WC run on InAlN2 (P3m1) finished: theoretical direct gap Eg,dir = 0.564 eV; vs lab value: Al0.5In0.5N (alloy, wurtzite, P63mc): optical gap 2.56 eV (film, sputtered on sapphire, degenerate n-type 10^20-10^21 cm-3, Burstein-Moss shifted)
DFT (PBE) run on MoN (I4/mmm) finished: average Fermi velocity = 4.879 10⁵ m/s
DFT (r2SCAN) run on rhombohedral ordered In0.4Ga0.6P0.2Sb0.8 (#160) (remark: doubtful: the k-mesh, or the interpolation on it, may be too coarse) finished: DOS within ~0.2 eV of EF = 0.064 states/eV per atom
DFT (PBEsol) run on cubic LaGa6 (#221) finished: formation energy = 0.3 eV per atom
PBE0@PBE run on monoclinic SnWO5 (#6), (010)-plane biaxial strain: +1.5% finished: theoretical direct gap Eg,dir = 3.936 eV
PET-OMat-S (machine-learned potential) run on tetragonal ordered InSb0.5As0.5 (#115), P-4m2 configuration, 67% heteroatomic pairs finished: total energy with respect to the P-4m2 configuration with 33% unlike-atom pairs = 1.558 meV per atom
SevenNet-l3i5 (machine-learned potential) run on hexagonal Cu3S2Se (#187), uniaxial strain ε = +2.4% along [0001] finished: volume = 18 Å³/atom
optB88-vdW run on Sc3GaN4 (R-3m) finished: theoretical direct gap Eg,dir = 1.591 eV